When Ba2Rh2Zn (No. 166) (-2.4% (0001) biaxial strain, out-of-plane dimension fixed) is calculated with DFT-r2SCAN (remark: without LO-TO splitting), the highest optical phonon frequency at Γ is 240 cm⁻¹.